DFT results

compound; method; remark; reaction energy ΔE for host + Rh(s) → Rh-substituted host + Si(s) [eV]; segregation energy relative to the equivalent site 4.5 Å below the surface (negative if this site is favored) [eV]
Rh_Si in the outermost plane of the mixed Mo/Si-terminated tetragonal MoSi2(110) surface; rev-vdW-DF2; this method missed its lab check on pure metals; -0.35; -2.80